First-principles data

[DFT (r2SCAN)] Ca4IrCu(001) surface in C2/c, 10.6 Å thick: mean NN distance = 2.838 angstrom, slab thickness d between the centres of the outermost atoms = 9.748 angstrom, minimum interatomic distance = 2.622 angstrom
[HSE12] Pt3Ni in Pmmm, (110) surface, 6.6 Å film: calculated bandgap energy = 0.00 eV
[DFT (PBEsol)] RaCoN3 in C2/m: cell volume per atom = 19.2 Å³ per atom
[HISS] β-Co2As2O7(110) surface in C2/m, 9.9 Å thick: calculated bandgap energy = 5.03 eV